First-principles data

According to r²SCAN with HSE06 band edges, Mo on Si's site in 3C-SiC [F-43m] has a zero-phonon transition energy for electron capture by the q = +2 defect of 1.34 eV, a relaxation energy for electron capture in charge state +2 of 0.33 eV, an average phonon energy for electron capture in charge state +2 of 96 meV, a HR factor S, lower limit (e⁻ capture, charge state +2) of 3.4, a configuration-coordinate crossing-point barrier for electron capture by the +2 charge state of 0.79 eV and an emission linewidth at room temperature for electron capture by the +2 charge state of 0.43 eV.